Calculated properties

[r2SCAN+rVV10//rev-vdW-DF2] the reaction Ir(EtCp)(CO)2* → Ir(EtCp)(CO)* + CO* on Ir(111) precovered with 5.6 NH per nm², 1.61 nm² cell (remark: the same calculation in rev-vdW-DF2 missed its lab check on clean surfaces' barriers; the layer has a lower arrangement that the search missed; the barrier may be too high, as the path starts above the reactants' lowest state; the layer rearranges into a higher form than its reference, and a lower one may exist; the search may have missed a lower arrangement of the layer): energy of the transition state relative to the gas-phase reactant = -2.11 eV
[r2SCAN+rVV10] 4H-SiC(000-1) surface with each topmost C atom terminated by one F atom, etch step (*Si)3CF + H(g) → (*Si)2CHF + *Si• (H• breaking the C-Si back bond, from the C side), simulation box with 0.98 nm² in-plane area (remark: on the hexagonally stacked one of this polytype's two terraces): change in the cell's outward dipole (after the step, with any gaseous product gone, from the surface before the step) = 0.07 e Å
[RPBE//rev-vdW-DF2] reaction of adsorbed RhCl3 with adsorbed Si to give adsorbed RhCl2 and adsorbed SiCl on Rh(111) pre-covered with 9.9 Si atoms per nm², slab area 1.01 × 10⁻¹⁴ cm² per cell (remark: the clean surface's value is doubtful): energy of the transition state less that on the clean surface, both relative to the gas = -0.89 eV
[rev-vdW-DF2] SiCl4 adsorbed on Si-terminated C54-TiSi2(111) precovered with 3.7 CH3CH(CH3)O per nm², 1.36 nm² cell (remark: the surface itself rearranges): net Bader charge on the adsorbate = -0.03 e, work function change on adsorption = 0.08 eV, highest harmonic wavenumber of the adsorbate = 587 cm-1
[transition-state theory with Eckart tunneling on ωB97M-V//ωB97X-D3(BJ)] gas-phase abstraction Ti(N(CH3)2)2Cl2 + OH → Ti(CH3NCH2)(N(CH3)2)Cl2 + H2O (remark: not checked against measurements; in ωB97M-V at 300 °C it's limited by collisions, so only an upper bound; overstated, as the saddle lies below the reactants): log10 of the reaction probability per collision (100 °C, high-pressure limit) = 0.0, log10 of the reaction probability per collision (200 °C, high-pressure limit) = 0.0, log10 of the reaction probability per collision (300 °C, high-pressure limit) = 0.0, log10 of the reaction probability per collision (400 °C, high-pressure limit) = 0.0
[HSE06 on r2SCAN+rVV10 geometries] t-Hf0.5Zr0.5O2 (110) slab in vacuum (P42/nmc, 6 cation layers), indices in the a, b, c = 3.6, 3.6, 5.2 Å setting, Hf/Zr alternating plane by plane, after adsorption of 4 H2O per side per 26 Å² cell (remark: the same calculation in r2SCAN+rVV10 missed its lab check; the bare film is only metastable): energy change from the bare film (per H2O taken up, negative if favorable) = -1.065 eV
[TASK on r2SCAN geometries] Zn2SnO4 (P4122), with 3.12% of O replaced by Cl (1.5 × 10^21 cm^-3), ordered neutral dopant array, site next to 3 zinc and 1 tin atoms, undoped r2SCAN cell, site symmetry 1, no spin-orbit coupling (remark: not checked against measurements): band velocity relative to the undoped band's (corrected for the array's band folding, at the Fermi surface) = 0.98, spectral weight kept by the unfolded band (at the Fermi surface) = 95 %, share of the band on Cl (at the Fermi surface) = 2.1 %, share of the band on the replaced atom before doping (at the Fermi surface) = 1.6 %
[r2SCAN] chlorine at the Σ5 (210)[001] symmetric tilt grain boundary in fcc gold, substitutional at the most open Au site, one solute per 0.76 nm² (remark: this method missed its lab check): segregation energy from a substitutional site in bulk Au (negative if bound) = -0.80 eV
[r2SCAN] elemental silicon (Si) in Fd-3m, Tl_Si at the extrinsic Frank partial, Burgers vector 1/3⟨111⟩, line along ⟨110⟩, fault plane (111), core structure: 5/7 ring, with every atom fourfold, one defect per 15.4 Å of line (remark: not checked against measurements): transition level above the bulk valence band (0/-1, in the bulk) = 0.11 eV
[r2SCAN+rVV10] Mn adatom on bare ZrN(100) (remark: the program warned about an electronic state): distance to the nearest N atom (at its lowest site) = 2.04 Å, height above the clean surface's outermost atom (at its lowest site) = 1.96 Å, Bader charge (at its lowest site) = -0.16 e, magnitude of its Hirshfeld spin moment (at its lowest site) = 4.68 μB
[HSE06] corundum (aluminium oxide), Au_Al center, charge +1, spin 1/2, about C1 symmetry, nucleus: O with 3 Al at 1.82 to 1.95 Å and 1 Au at 2.10 Å, 2.1 Å from the atom with the most spin: principal ¹⁷O hyperfine value (smallest in size) = -45.0 MHz, principal ¹⁷O hyperfine value (middle in size) = -45.2 MHz, principal ¹⁷O hyperfine value (largest in size) = -157 MHz, core-polarization part of the isotropic ¹⁷O hyperfine coupling = 30.7 MHz
[HISS + transition-state theory with a kT/h prefactor] regular Si-Ge bond near the interface of SiO2 on Ge(001), 0.2 Å into the amorphous SiO2 from interface 2, total charge 0, reaction: Si-Ge + H2O → Si-OH + H-Ge (remark: one path at one site in one model; the bonds that change differ from those named; not checked against measurements): log10 of the zero-point-corrected forward rate per second (at 125 °C) = 0.0, log10 of the zero-point-corrected forward rate per second (at 400 °C) = 5.5, log10 of the zero-point-corrected reverse rate per second (at 125 °C) = -1.4, log10 of the zero-point-corrected reverse rate per second (at 400 °C) = 4.7
[harmonic transition-state theory on r2SCAN+rVV10//rev-vdW-DF2] reaction Co(cyclo[CCHCHCHCH])(Cp)* → Co(Cp)* + cyclo[CCHCHCHCH]* on Co/Si-terminated CoSi(100) (remark: the same calculation in rev-vdW-DF2 missed its lab check on barriers; an adsorbate's ring lies on the surface, and has nearly left its metal; the energy of spin polarization is rev-vdW-DF2's; the slab's lower magnetic state isn't used): log10 of the forward rate constant in s⁻¹ (200 °C) = 2.9, log10 of the forward rate constant in s⁻¹ (300 °C) = 4.7, log10 of the forward rate constant in s⁻¹ (400 °C) = 6.0
[PBEsol on HSE06 geometries] magnesia (MgO) in Fm-3m, (Al_Mg + Ti_Mg) complex, charge +1, spin 1, about C2v symmetry, nucleus: Al with 6 O at 1.95 to 1.97 Å, part of the defect, 3.0 Å from the atom with the most spin: quadrupole coupling eQVzz/h of ²⁷Al = 0.80 MHz, net spin on the atom (in its Voronoi cell) = 0.009 electrons
[r2SCAN ΔSCF] amorphous indium gallium zinc oxide with an atomic ratio of In:Ga:Zn = 1:3:6, Ga atom (with a share of the trapped electrons; neighbours O at 1.87, 1.87 and 1.94 Å; nearest metal Zn at 2.53 Å; 1.7 Å from the defect) at an O vacancy holding one H (charge -1; as H on metal; the missing O was bonded to 1 Ga and 3 Zn; nearest metals Zn at 1.5 Å, Ga at 1.7 Å, Zn at 2.0 Å, Zn at 2.3 Å and Ga at 3.5 Å) (remark: not checked against measurements; a learned potential made the glass; metals trap two of the electrons, and in HSE06 such forms are almost never as stable as charge +1; without the cell's charged background, about 0.2 eV higher per unit of positive charge): core-level Ga 2p binding-energy shift (relative to its element's mean in the defect-free film) = -0.58 eV
[harmonic transition-state theory on r2SCAN+rVV10//rev-vdW-DF2] reaction Ru(C6H6)(chd)* → Ru(chd)* + C6H6* on Al-terminated RuAl(100) precovered with 22.3 Ru per nm², 1.61 nm² cell, chd: 1,3-cyclohexadiene (remark: the same calculation in rev-vdW-DF2 missed its lab check on clean surfaces' barriers; the saddle has no imaginary mode on a rigid slab; the program warned about an electronic state; the search may have missed a lower arrangement of the layer; an earlier saddle may be higher; may be too fast, as any rise to the separated fragments isn't counted): log10 of the reaction probability per collision from the gas (300 °C) = 0.0
[r2SCAN] amorphous indium zinc oxide with an atomic In:Zn ratio of 1:1, O atom (bonded to 3 In and 1 Zn; 3.29 Å from the defect) at interstitial H (charge +1; as a hydroxyl; nearest metals Zn at 2.5 Å, Zn at 2.5 Å, In at 2.6 Å, Zn at 2.9 Å and Zn at 2.9 Å) (remark: such values missed their lab check; a learned potential made the glass): quadrupole coupling C_Q of ¹⁷O = 2.11 MHz, field-gradient asymmetry η = 0.75
[LAK on r2SCAN geometries] amorphous indium gallium oxide with an atomic In:Ga ratio of 1:5, O atom (bonded to 1 In and 3 Ga; to 1 In and 2 Ga without the defect; 2.87 Å from the defect) at interstitial H (charge -1; as H on metal; nearest metals Ga at 1.5 Å, Ga at 2.6 Å, Ga at 2.7 Å, In at 2.8 Å and Ga at 3.1 Å) (remark: such values missed their lab check; a learned potential made the glass; usually not the lowest form at this charge; includes a lasting rearrangement of the glass): quadrupole coupling C_Q of ¹⁷O = -2.03 MHz
[r2SCAN ΔSCF on r2SCAN+rVV10 geometries] hydroxylated wurtzite ZnO(0001), with 5.6 bridging OH per nm², O atom (bonded to C; 3.7 Å above the adsorbate-free surface's top heavy atom; one of 3 alike) of intact adsorbed Mo(CO)6, coverage 0.92 per nm² (remark: its lab check passed, but had no case like this; the slab has an unscreened polarization field; a bond of the surface opens): final-state (screening) part of the O 1s shift (relative to the substrate's own line) = 0.72 eV
[r2SCAN on HSE06 geometries] monoclinic HfO2 in P21/c, N on O's site next to Zr on Hf's site, charge 0, spin 1/2, on the O site with 3 Hf at a mean 2.08 Å, about C1 symmetry, nucleus: Zr with 6 O at 2.04 to 2.25 Å and 1 N at 2.19 Å, part of the defect, 2.19 Å from the atom with the most spin (remark: this charge is never the stable one): quadrupole coupling eQVzz/h of ⁹¹Zr = -30.1 MHz, net spin on the atom (in its Voronoi cell) = -0.009 electrons
[r2SCAN] table salt (NaCl) in Fm-3m, (210) slab, slab: 16.3 Å, cut: stepped, 2D cell: 5.60 Å × 12.52 Å (remark: may be a surface state): depth of the highest filled level below the vacuum level = 7.00 eV
[HSE06] monoclinic arsenic(III) selenide in P21/c, Mn_i center (remark: a lower state may be missing; a further charge may be stable; this method missed its lab check): highest stable charge = 2 e
[RPBE//r2SCAN+rVV10] amorphous SiO2 at a free-OH density of 1.4 nm⁻², reaction Si(OCH3)2* + CH3OH(g) → Si(OCH3)3* + H* (on O) at a top Si atom (originally bonded to 4 O), periodic surface cell, 1.45 nm² in area (remark: not checked against measurements; a state may be metastable; another Si also takes a fifth neighbour, which the equation doesn't show; one patch of a glass that a learned potential made; the site is in a strained three-membered ring; the surface is metastable, as it has a lower form): reaction energy of the ligand's uptake = -0.61 eV
[TASK] an O vacancy with added 2 H near the interface of monoclinic HfO2(001) on amorphous SiO2, 0.7 Å into the monoclinic HfO2 from interface 1 (remark: one site in one model; a metastable level in HSE06; the passivant doesn't stay bonded at the defect; its depth differs with its charge; the same calculation in HSE06 missed its lab check): transition level above valence band of monoclinic HfO2 (+3/+2) = 1.01 eV
[r2SCAN] a Si dangling bond (backed by three C) with added OH near the interface of nitrided SiO2 on the polar faces of 4H-SiC, 0.7 Å into the 4H-SiC from interface 1, the Si face, (0001), of 4H-SiC against nitrided SiO2 (remark: one site in one model; its depth differs with its charge; this method missed its lab check): O-H bond length (charge state 0) = 0.964 Å, harmonic O-H stretch wavenumber (charge state 0) = 3780 cm-1, anharmonic O-H stretch wavenumber (charge state 0) = 3606 cm-1, harmonic O-D stretch wavenumber (charge state 0) = 2752 cm-1, anharmonic O-D stretch wavenumber (charge state 0) = 2659 cm-1
[r2SCAN+rVV10] 0.5 ML O(3-fold hollow)/W(110)-(2×1), O atom (in ClMoO2; bonded to Mo, and to W of the surface; one of 2 alike) of the adsorbed product of the step MoO2Cl2 → MoO2Cl* + Cl*, coverage = 0.88/nm2 (remark: the product may have lower forms): bond length O-Mo = 1.82 Å, bond length O-W (to the surface) = 2.04 Å, height above the adsorbate-free surface's top heavy atom = 1.0 Å
[r2SCAN] zinc-blende InP in F-43m, Mg on In's site next to Si on In's site, charge 0, Cs symmetry, local vibrational mode: the 8th highest of 12 found about its light atoms, in a phonon gap (remark: its lab check passed, but had no case like this; further local modes may be missing): isotope shift of the harmonic wavenumber (³⁰Si in place of ²⁸Si at the defect's Si) = -1.3 cm-1, isotope shift of the harmonic wavenumber (²⁶Mg in place of ²⁴Mg at the defect's Mg) = -1.7 cm-1
[G0W0@ωB97X-D3(BJ)//ωB97X-D3(BJ)] gaseous Mn(OH)(hfac), name: (hexafluoroacetylacetonato)(hydroxo)manganese (remark: not checked against measurements): binding energy of occupied level 31 (counted from the highest, with levels of like energy grouped) = 20.7 eV, binding energy of occupied level 32 (counted from the highest, with levels of like energy grouped) = 21.4 eV, binding energy of occupied level 33 (counted from the highest, with levels of like energy grouped) = 22.4 eV, binding energy of occupied level 34 (counted from the highest, with levels of like energy grouped) = 24.1 eV, binding energy of occupied level 35 (counted from the highest, with levels of like energy grouped) = 25.0 eV, binding energy of occupied level 36 (counted from the highest, with levels of like energy grouped) = 26.0 eV
[G0W0@ωB97X-D3(BJ)//ωB97X-D3(BJ)] gaseous InCl3(NH3), name: amminetrichloroindium: binding energy of occupied level 1 (counted from the highest, with levels of like energy grouped) = 11.3 eV
[RPBE] lateral B diffusion within the coincidence-lattice interface of Ir(111) on Ti-terminated TiN(111), 16:13 coincidence cell, rotation angle 13.9°, TiN strained by 0.8% and 0.8% (remark: the same calculation in r2SCAN missed its lab check; an idealized interface): migration barrier of the interstitial B (along [-101]) = 2.14 eV, migration barrier of the interstitial B (along [1-21]) = 2.14 eV
[LAK on r2SCAN geometries] amorphous indium gallium zinc oxide with an atomic ratio of In:Ga:Zn = 3:2:1, O atom (bonded to 3 In and 1 Ga at 1.90 to 2.32 Å), melt-quench model no. 4, without defects (remark: such values missed their lab check; a learned potential made the glass): quadrupole coupling C_Q of ¹⁷O = 4.39 MHz
[r2SCAN] molybdenum monophosphide (MoP) in P-6m2, niobium diffusing by the vacancy mechanism, Mo-site substitutional–vacancy pair, vacancy also on the Mo site (remark: a structure wasn't relaxed in its final electronic state): Bader charge of Nb (at the transition state) = 1.27 e, magnetic moment of Nb (at the transition state) = 0.01 μB, relaxation volume (at the transition state) = 7.1 Å³, shortest Nb-P distance (at the transition state) = 2.46 Å, shortest Nb-Mo distance (at the transition state) = 3.18 Å